crystal  space group  functional  result
orthorhombic MgNbB4  Immm, no. 71  DFT-r2SCAN  mean Mg Bader volume 4.6 Å³; mean Nb Bader volume 12.2 Å³; mean B Bader volume 9.7 Å³
SrSbF  P21/m  r²SCAN+rVV10  mean Sr Bader volume 18.9 Å³; mean Sb Bader volume 38.6 Å³; mean F Bader volume 17.4 Å³
orthorhombic CaPdZn3  Cmcm, no. 63  DFT-r2SCAN  mean Ca Bader volume 14.4 Å³; mean Pd Bader volume 20.8 Å³; mean Zn Bader volume 18.8 Å³
rhombohedral Ag3AsO4  R3c, no. 161  DFT-r2SCAN  mean Ag Bader volume 18.8 Å³; mean As Bader volume 7.7 Å³; mean O Bader volume 12.9 Å³
trigonal NaLiThBr6  P-31c, no. 163  r²SCAN+rVV10  mean Na Bader volume 9.8 Å³; mean Li Bader volume 3.9 Å³; mean Th Bader volume 21.2 Å³; mean Br Bader volume 40.2 Å³
tetragonal SrPt2GaGe  P4/nmm, no. 129  DFT-r2SCAN  mean Sr Bader volume 17.7 Å³; mean Pt Bader volume 25.0 Å³; mean Ga Bader volume 14.6 Å³; mean Ge Bader volume 16.6 Å³
monoclinic BiAl2BO6  C2/c, no. 15  DFT-r2SCAN  mean Bi Bader volume 16.8 Å³; mean Al Bader volume 3.7 Å³; mean B Bader volume 1.1 Å³; mean O Bader volume 15.0 Å³
orthorhombic VWMo  Amm2, no. 38  DFT-r2SCAN  mean V Bader volume 10.7 Å³; mean W Bader volume 17.8 Å³; mean Mo Bader volume 16.2 Å³
alpha-La(IO3)3  -  DFT-r2SCAN  mean La Bader volume 17.9 Å³; mean I Bader volume 16.8 Å³; mean O Bader volume 15.0 Å³
monoclinic Ba3PtGa3  C2/m, no. 12  DFT-r2SCAN  mean Ba Bader volume 31.4 Å³; mean Pt Bader volume 30.5 Å³; mean Ga Bader volume 30.8 Å³
trigonal Na2PaBr6  P-31c, no. 163  r²SCAN+rVV10  mean Na Bader volume 9.5 Å³; mean Pa Bader volume 20.7 Å³; mean Br Bader volume 41.1 Å³
monoclinic K2NpS3  C2/m, no. 12  r²SCAN+rVV10  mean K Bader volume 21.0 Å³; mean Np Bader volume 19.6 Å³; mean S Bader volume 33.9 Å³
tetragonal PdInGa4  I4/mcm, no. 140  DFT-r2SCAN  mean Pd Bader volume 18.8 Å³; mean In Bader volume 20.2 Å³; mean Ga Bader volume 18.1 Å³
cubic Ba2AgSn  Fm-3m, no. 225  DFT-r2SCAN  mean Ba Bader volume 30.1 Å³; mean Ag Bader volume 36.5 Å³; mean Sn Bader volume 49.1 Å³
triclinic IrV2Se6  P-1, no. 2  r²SCAN+rVV10  mean Ir Bader volume 16.5 Å³; mean V Bader volume 9.6 Å³; mean Se Bader volume 25.3 Å³
tetragonal ZrCu2Ge2  I4/mmm, no. 139  DFT-r2SCAN  mean Zr Bader volume 15.4 Å³; mean Cu Bader volume 12.8 Å³; mean Ge Bader volume 18.0 Å³